Calculated properties

Calculations on NbRu2Pt in P4/mmm with r²SCAN yield an electronic DOS in a window of about ±0.2 eV centered on the Fermi energy of 0.726 states/eV per atom, a ⟨v_F⟩ of 4.846 10⁵ m/s, an intraband plasma frequency ω_p (isotropic average) of 6.094 eV, a Drude plasma frequency for light polarized in the basal plane of 6.348 eV, an intraband plasma energy for polarisation parallel to the c axis of 5.551 eV and a ρ × λ (directional average) of 8.297 10⁻¹⁶ Ω m².